First-principles data

| Crystal | Case | Method | Ga-N distance at the transition state (a bond that the reaction forms) [Å] | C-In distance at the transition state (a bond that the reaction forms) [Å] | Ga-C distance at the transition state (a bond that the reaction breaks) [Å] | Lower bound on the transition state's imaginary frequency [cm-1] |
|---|---|---|---|---|---|---|
| clean InN(000-1)-(2×2) with In adatoms | reaction Ga(C2H5)3(g) → Ga(C2H5)2* + C2H5* (dissociative adsorption; Ga(C2H5)2 goes to the N rest atom and C2H5 to the In adatom) at an adatom and the nearest rest atom (bare In and bare N), periodic surface cell, 1.30 nm² | r2SCAN+rVV10 | 1.95 | 2.52 | 2.19 | 226 |